DFT results

1. thallium uranium telluride (Tl2U3Te6) (C2/m, no. 12): r2SCAN+rVV10 mean Tl Bader volume 32.6 Å3, mean U Bader volume 23.8 Å3, mean Te Bader volume 45.0 Å3
2. Sr3AgBi3 intermetallic (C2/m, no. 12): r2SCAN+rVV10 mean Sr Bader volume 21.7 Å3, mean Ag Bader volume 26.6 Å3, mean Bi Bader volume 47.0 Å3
3. magnesium vanadium oxide (Mg2VO3) (Immm, no. 71): r2SCAN+U shifted to the HSE06 gap n(0) 1.89, electronic part of the relative permittivity (εel) 3.58, refractive index at 589 nm 1.93, Δn(λ → ∞) 0.073, optical birefringence at 589 nm 0.090, constringence 35
4. Hf2ON2 (C2/m): r2SCAN meta-GGA me* 0.57 mₑ
5. CuSc2P4O14 (P21/c, no. 14): r2SCAN meta-GGA minimum phosphorus–oxygen bond distance d_min 1.50 angstrom, minimum copper–oxygen bond distance d_min 1.92 angstrom, minimum scandium–oxygen bond distance d_min 2.02 angstrom
6. Zr3Rh4 intermetallic (R-3, no. 148): r2SCAN meta-GGA V/N 17.0 A^3/atom
7. Nb2Ru3Sn intermetallic (Cmmm, no. 65): r2SCAN meta-GGA worst-axis resistivity scaling figure of merit ρ0 × λ 29.1 ×10⁻¹⁶ Ω m²
8. hafnium niobium telluride (HfNb2Te2) (I4/mmm, no. 139): r2SCAN+rVV10 real part of the dielectric function at 633 nm 10, imaginary part of the dielectric function at 633 nm 14
9. Y2AuIn (P4/mmm): r2SCAN meta-GGA bandwidth of hyperbolic dispersion 0.00 eV, avg. Im ε_inter for λ from 800 to 2500 nm 23
10. strontium palladium arsenide (Sr3Pd2As4) (C2/m, no. 12): r2SCAN meta-GGA bulk modulus K 66 GPa
11. C12H15N5O3 (P-1, no. 2): HSE06 hybrid DFT calculated band gap Eg 3.96 eV
12. RhPtSn2 intermetallic (Pmc21, no. 26): r2SCAN meta-GGA V/N 19.2 A^3/atom
13. cesium sodium neodymium bromide (Cs2NaNdBr6) (Fm-3m, no. 225): HSE06 hybrid DFT (remark: 4f levels left out) calculated band gap Eg 5.30 eV
14. cesium cerium praseodymium selenide (Cs2CePr2Se6) (C2/m, no. 12): r2SCAN+rVV10 valence-band separation Ev1 − Ev2 0.00 eV
15. C12H8CoN10 (C2/m, no. 12): r2SCAN+rVV10 density of states effective mass for electrons 6.9 mₑ, NC (300 K) 4.6e+20 cm^-3, energy of the next same-spin conduction band above the lowest conduction band 0.00 eV, E_CBM(opposite spin) − E_CBM 0.03 eV, effective hole mass for density of states calculations 16 mₑ, hole effective density of states (Nv) at 300 K 1.5e+21 cm^-3
16. WMo2Fe intermetallic (Cmmm, no. 65): r2SCAN meta-GGA principal EFG component Vzz at the W site 2.21 ×10²¹ V/m², EFG asymmetry parameter η at the W site 0.27, principal EFG component Vzz at the Mo site 1.14 ×10²¹ V/m², EFG asymmetry parameter η at the Mo site 0.91, magnitude of the Mo quadrupole coupling constant 0.609 MHz, highest NQR transition frequency for Mo 0.163 MHz